First-principles data

HSE06 on r²SCAN geometries predicts that an O atom (bonded to 2 Ga and 1 Zn; 2.96 Å from the defect) at an O vacancy (charge 0; the missing O was bonded to 1 In, 1 Ga and 1 Zn; nearest metals In at 1.6 Å, Ga at 1.7 Å, Zn at 2.2 Å, Zn at 3.0 Å and Ga at 3.6 Å) in a-InGaZnO<sub>4</sub> (remark: such values missed their lab check; a learned potential made the glass) has an oxygen-17 quadrupolar coupling C_Q of 4.78 MHz.